According to r²SCAN on HSE06 geometries, Cu on Ge's site in rutile GeO2 (P42/mnm) (charge -2, spin 1/2, about C2h symmetry, nucleus: Cu with 6 O at 1.95 to 2.05 Å, part of the defect and with the most spin) (remark: transition-metal guests' couplings missed their lab check; the orbital term is left out, and may be large) has an axial hyperfine parameter b of copper-63 (A∥ = a_iso + 2b) of 254 MHz.
At the DD-PBE0 on HSE06 geometries level, substitutional Cu on the Zn site neighboring substitutional In on the Zn site in ZnO (charge +1, spin 1/2, about C1 symmetry, nucleus: Cu with 4 O at 1.91 to 2.14 Å, part of the defect and with the most spin) (remark: transition-metal guests' couplings missed their lab check; the orbital term is left out, and may be large) shows an axial hyperfine parameter b of copper-63 (A∥ = a_iso + 2b) of -282 MHz.
According to DD-PBE0 on HSE06 geometries, substitutional Ca on the Al site neighboring an interstitial Cu atom in alpha-Al2O3 (charge -1, spin 1/2, about C3 symmetry, nucleus: Cu with 6 O at 2.10 to 2.24 Å and 1 Al at 2.14 Å, part of the defect, 2.14 Å from the atom with the most spin) (remark: transition-metal guests' couplings missed their lab check; this charge is never the stable one; the orbital term is left out, and may be large) has an axial hyperfine parameter b of copper-63 (A∥ = a_iso + 2b) of 90.6 MHz.